Computed values

crystal	symmetry	system	method	remark	result
BaGe3Te4	Pm, #6	+0.75% biaxial strain in the (100) plane	PBEsol	-	cell volume per atom 30.2 Å^3/atom
HgZr2Mo	P4/mmm, #123	on the lattice of MgZr2Mo	revTPSS	-	near-Fermi-level density of states (DOS, window half-width ≈ 0.2 eV) 0.823 states/eV per atom; ⟨v_F⟩ 3.685 10⁵ m/s
Pt5Ag4	I4/mmm, #139	-	r2SCAN	-	optical reflectance for 589 nm light 67.38 %; refractive index n (λ = 589 nm) 1.992; extinction coefficient at 589 nm 3.934; refractive index n (λ = 193 nm) 1.319; extinction coefficient at 193 nm 1.520
NaAgCrO4	I-4	-	PET-MAD-S 1.6 (machine-learned potential)	-	polycrystalline shear modulus in the Voigt-Reuss-Hill approximation 5.70 GPa; VRH Young's modulus 16.27 GPa; C11 53.77 GPa; C12 31.80 GPa; C13 34.48 GPa; C33 35.96 GPa
CO2	P42/mnm, #136	started as P41212	GAM	doubtful: it includes the strain energy of another functional's geometry	heat of formation -1.30 eV per atom
Ag2InBi3	Amm2, #38	+0.5% biaxial strain in the (001) plane	r²SCAN+rVV10	-	near-Fermi-level density of states (DOS, window half-width ≈ 0.2 eV) 0.395 states/eV per atom
AuCuSO	R3m, #160	-	PBEsol	without LO-TO splitting	ω_max(Γ) 608 cm^-1
TaWCSi	R3m, #160	-	MACE-MPA-0 (machine-learned potential)	-	heat of formation -0.17 eV per atom
Cd2SiGeO6	R-3, #148	R-3 order with 0% unlike pairs	MACE-MPA-0+D3(BJ) (machine-learned potential)	-	cell volume per atom 11.0 Å^3/atom
HfZrIr2Co2In2	P-4m2, #115	-	r2SCAN	-	C13 142.9 GPa; C33 241.3 GPa; C44 100.6 GPa; maximum local spin moment 1.397 μB; VRH Poisson's ratio 0.312; polycrystalline P-wave velocity 4.680 km/s
TiAlSe3	Pnma, #62	-	SevenNet-0 (machine-learned potential)	-	min. optical phonon freq. at Γ (imag. as negative) -50.26 cm^-1
InNi4	Immm, #71	spins ferromagnetic	r2SCAN	-	near-Fermi-level density of states (DOS, window half-width ≈ 0.4 eV) 0.899 states/eV per atom; spin polarisation of the electronic states near the Fermi level -53.54 %; maximum local spin moment 0.690 μB
GdPd2Si2	I4/mmm, #139	-3% uniaxial strain along [001]	HSE03	-	magnetic moment 1.41 μ_B/atom
SrSn3Ti4O12	Amm2, #38	-	evGW0@PBEsol	-	theoretical direct band gap 3.530 eV
Pt4ZrSTe9	Cm, #8	-	HSE06	-	theoretical band gap E_g 0.00 eV
Mg2AgO6I	R3, #146	R3 order with 100% unlike pairs	r2SCAN	-	lattice constant a 5.294 Å; unit cell dimension c 14.49 Å; mass density 5.373 g/cm3; ⟨d_NN⟩ 1.960 Å
AlLiF6	Fm-3m, #225	-	r2SCAN	doubtful: a missing or small moment may come from starting with too little spin, or none	theoretical band gap E_g 0.00 eV
Ga2AlB2As5	Cm, #8	-	revPBE0	doubtful: it includes the strain energy of another functional's geometry	configurational energy relative to the ordered Cm structure containing 42% unlike pairs -5.006 meV per atom
ferroelectric LiTaO3	-	+2.25% shear strain between [0001] and [11-20]	HSE06	doubtful	harmonic average of the effective mass of holes over crystal directions 2.048 m_0
NpRh2Ge2	I4/mmm	-	BEEF-vdW	doubtful: the cells may be in different spin or electronic states, so their differences needn't come from the stated change	magnetic moment 0.88 μ_B/atom
Rb2TeCl4I2	I4/m	-	r2SCAN	-	K_0 10 GPa
ScAgCuAl	F-43m, #216	-	HSE06	-	heat of formation -0.37 eV per atom
CaAgAs	P-6m2, #187	-	PBEsol	-	near-Fermi-level density of states (DOS, window half-width ≈ 0.2 eV) 0.263 states/eV per atom; ⟨v_F⟩ 4.148 10⁵ m/s; polycrystalline shear modulus in the Voigt-Reuss-Hill approximation 26.07 GPa; VRH Young's modulus 68.38 GPa; C11 134.5 GPa; C12 78.12 GPa
CoCu6	R-3, #148	-	PET-OMat-S (machine-learned potential)	-	C44 48.75 GPa; VRH Poisson's ratio 0.332; polycrystalline P-wave velocity 5.014 km/s; polycrystalline transverse sound velocity 2.515 km/s; Debye temperature from elastic wave velocities 370.6 K